Compound & Space group & System & Functional & Remark & Result \\
\hline
tetragonal GaInCa2N2 & P4mm, #99 & at p = 3 GPa & vdW-DF3-opt1 & - & density of states within about 0.2 eV of the Fermi level 0.139 states/eV per atom \\
rhombohedral SnLa2MgO6 & R-3, #148 & uniaxial [0001] strain of +2.4%, laterally clamped & r2SCAN meta-GGA & - & mean distance to the nearest neighbour 2.129 Å; shortest distance from La to its first shell of neighbours 2.381 Å; longest distance from La to its first shell of neighbours 2.381 Å \\
trigonal TlAgGeF6 & P312, #149 & (0001) in-plane biaxial strain of -1.5% & SevenNet-0 (machine-learned potential) & - & energy relative to the unstrained cell 1.507 meV/atom; mean in-plane stress, positive in tension -0.835 GPa \\
hexagonal InZr4MgC2 & P-6m2, #187 & - & HSEsol & - & calculated band gap 0.00 eV \\
tetragonal Al3W8C & P422, #89 & - & HSE06 hybrid DFT & - & volume 14.3 Å³/atom \\
tetragonal Au3RhHf2 & P4mm, #99 & - & HSE06 hybrid DFT & - & formation energy -0.75 eV/atom \\
monoclinic MgBa5S6 & C2/m, #12 & - & GGA-PBEsol & without LO-TO splitting & highest zone-center phonon frequency 242 cm-1 \\
cubic trisilver arsenate (Ag3AsO4) & P-43n, #218 & - & r2SCAN meta-GGA & without LO-TO splitting & highest zone-center phonon frequency 772 cm-1 \\
K2CuIrH6 & P-3m1 & - & vdW-DF-cx & - & lowest optical phonon at the zone centre (negative if imaginary) -34.36 cm⁻¹ \\
Li2InRhO4 & P2/m & - & SevenNet-0 (machine-learned potential) & - & formation energy -1.47 eV/atom \\
rhombohedral SbAsN6 & R3, #146 & uniaxial strain ∥ [11-20]: +1.5% & r2SCAN+D4 & - & lowest optical phonon at the zone centre (negative if imaginary) 131.5 cm⁻¹ \\
trigonal CdLiRbF6 & P312, #149 & - & HISS & doubtful: a missing or small moment may come from starting with too little spin, or none & lowest optical phonon at the zone centre (negative if imaginary) -918.4 cm⁻¹ \\